1. Bi7Ga5In2 (No. 160): DFT-r2SCAN density 7.144 g cm⁻³, mean NN distance 2.781 angstrom, lattice parameter a 4.576 angstrom, c lattice constant 78.50 angstrom, average distance from the Bi site to its 4 nearest neighbors 2.804 angstrom
2. TiZr2HfO8 (No. 21): DFT-PBEsol distance from O to its farthest first-shell neighbor 2.166 angstrom
3. MoTa8 (No. 139): GAM atomic volume 18 Å^3/atom
4. Mg2CaSrNa2Si2N6 (No. 5): DFT-PBEsol m_e* 0.36 m₀